First-principles data

We ran r²SCAN on Co1 Ir1 Zr2 (Amm2) and found that its ρ × λ (worst axis) is 26.9 ×10⁻¹⁶ Ω m².